Relaxed structures from a DFT study of interstitial N at the 90° Shockley partial in Ge (Fd-3m)

They can include metastable forms and reference structures, such as a clean host or a free molecule. Learned potentials proposed many of the starting structures, and made any amorphous part.

The defect in the dipole's cell (Ge576N, net moment 1 μB), relaxed in r2SCAN:
577
Lattice="19.6782 -19.7375 0.0104 21.9969 19.7375 -0.0297 0 0 16.0607" pbc="T T T"
Ge 20.497 -16.854 0.011
Ge 22.779 -16.016 0.012
Ge 15.723 -13.571 0.01
Ge 22.692 -13.558 0.01
Ge 18.044 -12.74 0.013
Ge 24.971 -12.692 0.008
Ge 11.007 -10.288 0.018
Ge 18.02 -10.271 0.01
Ge 24.949 -10.25 0.006
Ge 20.343 -9.45 0.009
Ge 20.38 -6.987 0.01
Ge 27.276 -6.993 0.002
Ge 15.736 -6.158 0.004
Ge 22.706 -6.161 0.007
Ge 29.584 -6.201 0.025
Ge 8.612 -6.139 0.009
Ge 15.84 -3.688 0.005
Ge 22.82 -3.7 0.008
Ge 3.823 -2.874 0.017
Ge 18.216 -2.88 0.005
Ge 25.155 -2.873 0
Ge 18.534 -0.429 0.012
Ge 1.121 0.418 0.022
Ge 20.871 0.417 -0.005
Ge 28.191 2.844 -0.006
Ge 35.504 2.806 0.001
Ge 7.669 2.918 -0.005
Ge 21.157 2.87 0.006
Ge 14.358 3.016 0.018
Ge 23.504 3.704 0.008
Ge 37.809 3.698 -0.01
Ge 16.662 3.759 0.005
Ge 30.637 6.123 0.032
Ge 16.723 6.194 0.005
Ge 23.611 6.166 0.003
Ge 32.993 6.945 -0.006
Ge 19.027 7.004 -0.001
Ge 25.951 6.98 0.008
Ge 25.982 9.449 -0.001
Ge 12.157 9.455 -0.016
Ge 19.047 9.452 -0.003
Ge 14.46 10.242 0.018
Ge 21.349 10.283 -0.009
Ge 28.314 10.267 0.009
Ge 14.434 12.673 0.047
Ge 21.312 12.741 -0.015
Ge 28.288 12.745 -0.006
Ge 23.616 13.567 -0.015
Ge 23.518 16.027 -0.02
Ge 29.631 -3.758 0.052
Ge 31.927 -2.976 0.139
Ge 3.487 -0.411 0.078
Ge 7.946 0.45 0.072
Ge 30.593 3.632 0.067
Ge 13.926 0.639 0.277
Ge 32.483 -0.669 0.873
Ge 11.605 0.648 1.307
Ge 34.821 -0.633 1.747
Ge 11.042 2.999 1.843
Ge 12.2 -6.079 1.944
Ge 12.236 -3.574 1.876
Ge 39.33 0.416 1.945
Ge 8.714 7.065 1.938
Ge 17.036 -16.855 2.013
Ge 19.331 -16.016 2.02
Ge 19.229 -13.558 2.016
Ge 26.121 -13.527 2
Ge 14.5 -12.794 2.018
Ge 21.532 -12.732 2.015
Ge 14.501 -10.296 2.011
Ge 21.502 -10.275 2.013
Ge 28.377 -10.251 1.984
Ge 16.841 -9.462 2.02
Ge 30.692 -9.502 2.004
Ge 9.837 -9.428 2.028
Ge 23.805 -9.439 2.015
Ge 30.689 -7.085 2.014
Ge 16.879 -6.982 2.023
Ge 23.836 -6.988 2.015
Ge 9.844 -6.919 2.013
Ge 19.225 -6.17 2.02
Ge 26.146 -6.17 2.009
Ge 5.031 -3.683 2.03
Ge 19.337 -3.702 2.024
Ge 26.237 -3.716 2.016
Ge 35.227 -3.03 2.006
Ge 21.687 -2.874 2.014
Ge 7.354 -2.823 2.042
Ge 14.683 -2.816 1.99
Ge 21.968 -0.417 2.006
Ge 28.783 -0.446 2.017
Ge 17.499 0.418 2.041
Ge 24.334 0.413 1.967
Ge 4.258 2.888 2.013
Ge 17.723 2.873 2.015
Ge 24.653 2.867 2.011
Ge 34.161 3.531 1.999
Ge 20.043 3.703 2.014
Ge 27.041 3.668 2.02
Ge 6.504 3.769 1.98
Ge 13.272 3.894 1.999
Ge 27.121 6.146 2.014
Ge 34.154 6.055 1.995
Ge 20.147 6.161 2.007
Ge 13.299 6.299 2.01
Ge 15.611 7.024 2.013
Ge 22.466 6.996 2.008
Ge 29.502 9.446 2.022
Ge 15.615 9.45 2.019
Ge 22.499 9.458 2.002
Ge 17.904 10.278 2.002
Ge 24.819 10.285 2.003
Ge 17.864 12.723 1.993
Ge 24.793 12.752 1.997
Ge 20.149 13.558 1.991
Ge 27.113 13.587 2
Ge 20.044 16.01 1.976
Ge 22.323 16.851 1.981
Ge 21.99 19.311 1.978
Ge 32.976 -6.292 2.092
Ge 32.962 -3.868 2.14
Ge 28.546 -2.912 2.053
Ge 15.182 -0.386 2.087
Ge 4.662 0.437 2.085
Ge 31.695 2.771 2.125
Ge 29.48 6.947 2.052
Ge 7.077 -0.353 2.196
Ge 31.057 0.37 2.5
Ge 11.744 -0.356 3.612
Ge 35.803 0.363 3.817
Ge 11.133 -2.763 3.912
Ge 38.195 -0.436 3.924
Ge 9.884 3.852 3.863
Ge 9.871 6.274 3.922
Ge 20.505 -16.85 4.026
Ge 22.785 -16.01 4.03
Ge 15.726 -13.579 4.019
Ge 22.686 -13.56 4.023
Ge 18.047 -12.748 4.022
Ge 24.974 -12.729 4.017
Ge 11.006 -10.296 4.029
Ge 18.022 -10.281 4.022
Ge 24.938 -10.286 4.017
Ge 20.344 -9.459 4.021
Ge 27.231 -9.469 4
Ge 13.335 -9.425 4.01
Ge 20.379 -6.998 4.022
Ge 27.235 -7.042 4.013
Ge 13.353 -6.92 3.987
Ge 29.544 -6.31 4.014
Ge 22.699 -6.166 4.022
Ge 15.717 -6.129 4.029
Ge 8.682 -6.048 4.032
Ge 29.57 -3.904 4.031
Ge 36.346 -3.782 4.032
Ge 22.804 -3.709 4.021
Ge 15.795 -3.648 4.037
Ge 8.669 -3.527 4.024
Ge 3.795 -2.883 4.025
Ge 18.191 -2.865 4.034
Ge 25.125 -2.883 4.019
Ge 3.459 -0.42 4.029
Ge 25.346 -0.425 4.013
Ge 1.126 0.424 3.996
Ge 20.871 0.417 4.046
Ge 27.659 0.383 3.994
Ge 35.489 2.829 3.974
Ge 14.295 2.905 3.984
Ge 21.163 2.872 4.022
Ge 7.617 3.016 4.015
Ge 16.611 3.699 4.019
Ge 23.509 3.705 4.016
Ge 37.808 3.69 3.984
Ge 16.704 6.149 4.015
Ge 23.618 6.173 4.014
Ge 32.995 6.932 4.013
Ge 19.01 6.979 4.013
Ge 25.959 6.995 4.014
Ge 12.16 7.064 4.015
Ge 19.039 9.431 4.005
Ge 12.156 9.481 4.021
Ge 25.997 9.473 4.009
Ge 14.471 10.23 4.033
Ge 21.34 10.27 4.009
Ge 28.334 10.313 4.017
Ge 21.305 12.729 4
Ge 28.334 12.806 4.006
Ge 16.725 13.514 4.016
Ge 23.606 13.558 4.001
Ge 23.499 16.016 3.99
Ge 18.906 16.847 3.989
Ge 18.502 -0.412 4.093
Ge 14.04 0.444 4.068
Ge 28.159 2.819 4.057
Ge 30.639 6.096 4.086
Ge 14.458 12.651 4.059
Ge 31.8 -3.01 4.16
Ge 30.601 3.591 4.158
Ge 8.043 0.628 4.301
Ge 31.214 -0.667 4.748
Ge 10.354 0.638 5.343
Ge 28.913 -0.649 5.801
Ge 34.923 -0.455 5.913
Ge 39.352 0.414 5.938
Ge 10.918 2.979 5.872
Ge 17.014 -16.861 6.028
Ge 19.316 -16.026 6.034
Ge 19.221 -13.566 6.034
Ge 26.118 -13.512 6.04
Ge 14.553 -12.737 6.027
Ge 21.525 -12.742 6.033
Ge 14.528 -10.259 6.015
Ge 21.491 -10.286 6.032
Ge 28.384 -10.263 6.001
Ge 23.795 -9.46 6.025
Ge 30.685 -9.47 6.035
Ge 9.836 -9.435 6.037
Ge 16.862 -9.445 6.027
Ge 16.894 -6.976 6.025
Ge 23.817 -7.012 6.029
Ge 30.684 -7.05 6.041
Ge 9.844 -6.93 6.035
Ge 19.237 -6.167 6.029
Ge 26.122 -6.209 6.022
Ge 12.195 -6.087 6.011
Ge 26.181 -3.773 6.029
Ge 5.009 -3.702 6.027
Ge 19.348 -3.706 6.03
Ge 12.225 -3.584 5.988
Ge 28.482 -3.03 6.014
Ge 21.694 -2.873 6.031
Ge 35.176 -2.927 6.007
Ge 7.313 -2.818 6.019
Ge 21.983 -0.42 6.047
Ge 24.311 0.427 6.035
Ge 4.262 2.9 6.028
Ge 17.709 2.869 6.034
Ge 24.631 2.879 6.033
Ge 13.23 3.736 6
Ge 20.039 3.696 6.029
Ge 27.002 3.695 6.036
Ge 34.316 3.671 6.021
Ge 6.514 3.791 6.043
Ge 34.231 6.147 6.012
Ge 13.266 6.181 6.007
Ge 20.143 6.158 6.024
Ge 27.106 6.165 6.029
Ge 8.729 7.042 5.957
Ge 15.579 6.967 6.021
Ge 22.466 6.986 6.023
Ge 15.605 9.4 6.026
Ge 22.497 9.449 6.018
Ge 29.494 9.467 6.029
Ge 17.9 10.238 6.015
Ge 24.817 10.274 6.018
Ge 17.878 12.681 6.006
Ge 24.784 12.741 6.01
Ge 20.152 13.554 6.006
Ge 27.102 13.57 6.012
Ge 20.066 16.012 5.997
Ge 22.342 16.855 6.002
Ge 22.035 19.321 5.979
Ge 32.986 -6.286 6.066
Ge 32.963 -3.865 6.103
Ge 14.64 -2.814 6.072
Ge 6.791 -0.382 6.128
Ge 4.483 0.432 6.066
Ge 17.333 0.425 6.108
Ge 31.993 2.806 6.132
Ge 29.458 6.982 6.053
Ge 14.903 -0.348 6.209
Ge 32.655 0.392 6.356
Ge 10.223 -0.389 7.622
Ge 10.851 -2.8 7.918
Ge 27.931 0.349 7.886
Ge 36.032 0.374 7.913
Ge 9.886 3.838 7.913
Ge 20.494 -16.854 8.046
Ge 22.777 -16.018 8.045
Ge 15.733 -13.563 8.041
Ge 22.69 -13.56 8.041
Ge 18.051 -12.735 8.044
Ge 24.97 -12.695 8.039
Ge 11.009 -10.287 8.045
Ge 18.022 -10.268 8.041
Ge 24.946 -10.253 8.036
Ge 13.347 -9.449 8.025
Ge 20.345 -9.449 8.04
Ge 27.248 -9.438 8.01
Ge 13.381 -6.961 8.003
Ge 20.379 -6.987 8.043
Ge 27.271 -6.998 8.027
Ge 15.738 -6.156 8.036
Ge 22.704 -6.162 8.04
Ge 29.58 -6.206 8.045
Ge 8.611 -6.138 8.04
Ge 29.62 -3.764 8.047
Ge 36.339 -3.802 7.983
Ge 8.526 -3.663 8.028
Ge 15.842 -3.687 8.039
Ge 22.811 -3.701 8.044
Ge 18.218 -2.878 8.042
Ge 25.142 -2.875 8.035
Ge 25.515 -0.429 7.977
Ge 38.336 -0.437 7.977
Ge 20.881 0.416 8.047
Ge 28.208 2.819 7.997
Ge 35.525 2.817 8.025
Ge 7.667 2.917 8.026
Ge 21.158 2.87 8.042
Ge 14.357 3.016 8.049
Ge 23.504 3.702 8.046
Ge 37.824 3.708 8.022
Ge 16.662 3.759 8.038
Ge 30.647 6.108 8.035
Ge 16.722 6.194 8.037
Ge 23.61 6.165 8.037
Ge 9.862 6.259 7.966
Ge 32.999 6.945 8.016
Ge 12.161 7.031 8.009
Ge 19.026 7.004 8.032
Ge 25.95 6.98 8.04
Ge 12.158 9.452 8.016
Ge 19.047 9.451 8.03
Ge 25.98 9.45 8.031
Ge 14.471 10.212 8.029
Ge 21.349 10.284 8.024
Ge 28.313 10.27 8.041
Ge 14.458 12.632 8.039
Ge 21.313 12.741 8.019
Ge 28.287 12.747 8.026
Ge 16.727 13.498 8
Ge 23.616 13.57 8.02
Ge 23.518 16.029 8.016
Ge 18.904 16.834 7.998
Ge 31.935 -3.021 8.139
Ge 3.823 -2.872 8.052
Ge 3.48 -0.41 8.116
Ge 18.54 -0.427 8.055
Ge 1.11 0.416 8.067
Ge 7.942 0.45 8.102
Ge 30.615 3.61 8.054
Ge 13.926 0.638 8.309
Ge 32.506 -0.666 8.565
Ge 11.603 0.647 9.336
Ge 34.763 -0.644 9.726
Ge 12.235 -3.575 9.907
Ge 11.041 2.999 9.873
Ge 19.228 -13.558 10.05
Ge 26.12 -13.528 10.031
Ge 14.504 -12.79 10.047
Ge 21.532 -12.732 10.047
Ge 14.504 -10.293 10.041
Ge 21.504 -10.274 10.044
Ge 28.375 -10.255 10.014
Ge 30.686 -9.501 10.034
Ge 23.808 -9.437 10.045
Ge 30.685 -7.082 10.039
Ge 23.842 -6.985 10.045
Ge 9.844 -6.921 10.043
Ge 26.153 -6.166 10.036
Ge 12.2 -6.079 9.975
Ge 26.25 -3.711 10.042
Ge 35.236 -3.03 10.004
Ge 14.682 -2.816 10.021
Ge 28.828 -0.453 10.007
Ge 24.398 0.404 10.02
Ge 39.326 0.413 10.029
Ge 4.257 2.888 10.046
Ge 24.67 2.862 10.04
Ge 34.176 3.543 10.018
Ge 20.043 3.705 10.048
Ge 27.061 3.652 10.035
Ge 6.503 3.768 10.012
Ge 13.271 3.895 10.03
Ge 27.131 6.134 10.035
Ge 34.16 6.063 10.018
Ge 20.146 6.162 10.041
Ge 13.298 6.299 10.041
Ge 15.609 7.027 10.045
Ge 22.465 6.996 10.04
Ge 8.712 7.062 9.969
Ge 29.507 9.435 10.044
Ge 22.498 9.459 10.035
Ge 17.902 10.278 10.036
Ge 24.819 10.285 10.035
Ge 17.862 12.722 10.03
Ge 24.792 12.752 10.03
Ge 20.147 13.558 10.027
Ge 27.112 13.586 10.033
Ge 20.043 16.009 10.017
Ge 22.321 16.85 10.021
Ge 21.988 19.311 10.038
Ge 17.032 -16.857 10.053
Ge 19.328 -16.016 10.056
Ge 16.843 -9.46 10.052
Ge 9.839 -9.43 10.055
Ge 16.882 -6.98 10.056
Ge 32.999 -6.371 10.074
Ge 19.229 -6.167 10.054
Ge 33.018 -3.976 10.081
Ge 5.029 -3.683 10.064
Ge 19.343 -3.7 10.061
Ge 21.696 -2.871 10.054
Ge 28.567 -2.912 10.06
Ge 7.352 -2.823 10.074
Ge 15.181 -0.386 10.12
Ge 22.009 -0.418 10.051
Ge 4.66 0.436 10.12
Ge 17.497 0.421 10.077
Ge 31.717 2.796 10.113
Ge 17.721 2.877 10.05
Ge 29.491 6.931 10.066
Ge 15.613 9.452 10.051
Ge 7.076 -0.353 10.228
Ge 31.127 0.387 10.207
Ge 11.742 -0.356 11.641
Ge 11.132 -2.764 11.942
Ge 35.656 0.331 11.871
Ge 9.884 3.852 11.893
Ge 24.976 -12.725 12.049
Ge 24.943 -10.279 12.048
Ge 27.237 -9.459 12.029
Ge 13.336 -9.424 12.04
Ge 27.249 -7.028 12.042
Ge 13.354 -6.92 12.017
Ge 29.556 -6.277 12.044
Ge 38.111 -0.438 11.983
Ge 1.132 0.425 12.041
Ge 35.455 2.814 12.011
Ge 14.293 2.906 12.014
Ge 7.618 3.016 12.045
Ge 23.519 3.702 12.043
Ge 37.785 3.676 12.018
Ge 23.623 6.169 12.042
Ge 9.87 6.275 11.953
Ge 33 6.933 12.039
Ge 19.008 6.982 12.045
Ge 25.967 6.986 12.038
Ge 12.159 7.067 12.046
Ge 19.035 9.434 12.039
Ge 26.001 9.465 12.036
Ge 21.337 10.271 12.042
Ge 28.339 10.302 12.043
Ge 21.302 12.729 12.035
Ge 28.337 12.798 12.035
Ge 16.713 13.523 12.047
Ge 23.604 13.557 12.034
Ge 23.496 16.014 12.026
Ge 18.887 16.854 12.023
Ge 20.505 -16.849 12.061
Ge 22.785 -16.008 12.062
Ge 15.716 -13.589 12.051
Ge 22.688 -13.556 12.055
Ge 18.04 -12.753 12.055
Ge 11.008 -10.295 12.058
Ge 18.021 -10.284 12.053
Ge 20.346 -9.459 12.053
Ge 20.387 -6.995 12.054
Ge 22.711 -6.161 12.054
Ge 8.682 -6.051 12.061
Ge 15.718 -6.129 12.06
Ge 29.6 -3.855 12.053
Ge 36.322 -3.77 12.058
Ge 22.829 -3.702 12.056
Ge 15.795 -3.648 12.068
Ge 8.669 -3.53 12.054
Ge 31.907 -3.16 12.074
Ge 3.793 -2.884 12.06
Ge 18.192 -2.864 12.066
Ge 25.161 -2.876 12.056
Ge 3.463 -0.421 12.067
Ge 18.51 -0.411 12.123
Ge 25.466 -0.425 12.064
Ge 14.037 0.445 12.098
Ge 20.884 0.416 12.075
Ge 27.826 0.385 12.059
Ge 28.187 2.834 12.081
Ge 21.17 2.872 12.051
Ge 16.607 3.706 12.052
Ge 30.65 6.091 12.105
Ge 16.7 6.159 12.051
Ge 12.152 9.485 12.051
Ge 14.467 10.234 12.068
Ge 14.448 12.654 12.095
Ge 31.906 -0.749 12.222
Ge 30.611 3.588 12.167
Ge 8.046 0.628 12.331
Ge 10.357 0.639 13.373
N 30.906 -0.444 13.799
Ge 34.579 -0.484 13.925
Ge 10.919 2.98 13.902
Ge 14.524 -10.264 14.045
Ge 28.382 -10.263 14.032
Ge 12.194 -6.088 14.042
Ge 12.223 -3.585 14.017
Ge 35.141 -2.918 14.039
Ge 7.315 -2.82 14.049
Ge 29.044 -0.58 13.979
Ge 39.325 0.407 13.965
Ge 13.231 3.739 14.03
Ge 34.215 6.141 14.046
Ge 13.266 6.184 14.037
Ge 8.729 7.043 13.988
Ge 22.468 6.985 14.05
Ge 22.498 9.448 14.046
Ge 17.893 10.245 14.047
Ge 24.82 10.27 14.045
Ge 17.865 12.689 14.038
Ge 24.787 12.737 14.038
Ge 20.143 13.557 14.038
Ge 27.105 13.566 14.04
Ge 20.047 16.015 14.03
Ge 22.329 16.853 14.033
Ge 22.019 19.319 14.011
Ge 17.004 -16.866 14.058
Ge 19.309 -16.028 14.064
Ge 19.219 -13.567 14.065
Ge 26.119 -13.511 14.07
Ge 14.541 -12.744 14.058
Ge 21.525 -12.739 14.064
Ge 21.497 -10.28 14.063
Ge 30.68 -9.468 14.065
Ge 9.837 -9.439 14.068
Ge 16.859 -9.448 14.057
Ge 23.803 -9.449 14.056
Ge 16.894 -6.978 14.055
Ge 23.836 -6.998 14.061
Ge 30.672 -7.047 14.074
Ge 9.844 -6.933 14.065
Ge 32.97 -6.29 14.114
Ge 19.238 -6.167 14.058
Ge 26.147 -6.186 14.054
Ge 5.012 -3.706 14.056
Ge 19.353 -3.706 14.058
Ge 26.243 -3.742 14.061
Ge 28.561 -2.98 14.068
Ge 21.703 -2.872 14.059
Ge 14.637 -2.815 14.101
Ge 22.007 -0.42 14.069
Ge 4.494 0.434 14.096
Ge 17.328 0.426 14.131
Ge 24.347 0.423 14.054
Ge 4.265 2.901 14.058
Ge 17.709 2.87 14.061
Ge 24.642 2.878 14.061
Ge 20.04 3.697 14.055
Ge 27.013 3.693 14.065
Ge 34.296 3.663 14.064
Ge 6.516 3.792 14.073
Ge 20.144 6.159 14.052
Ge 27.11 6.163 14.058
Ge 15.574 6.981 14.058
Ge 29.465 6.969 14.082
Ge 15.595 9.42 14.071
Ge 29.497 9.457 14.059
Ge 32.948 -3.872 14.15
Ge 6.798 -0.383 14.159
Ge 14.899 -0.347 14.236
Ge 31.944 2.858 14.19
Ge 32.275 0.443 14.735
Ge 10.226 -0.389 15.653
Ge 10.852 -2.8 15.948
Ge 35.915 0.353 15.865
Ge 9.887 3.84 15.944
Ge 27.251 -9.434 16.042
Ge 13.38 -6.962 16.032
Ge 36.31 -3.79 16.024
Ge 25.508 -0.424 16.023
Ge 38.259 -0.435 15.976
Ge 27.91 0.382 15.974
Ge 9.863 6.261 15.997
Ge 12.162 7.034 16.039
Ge 16.713 13.51 16.033
Ge 18.88 16.841 16.029
Ge 13.345 -9.45 16.056
Ge 8.527 -3.664 16.058
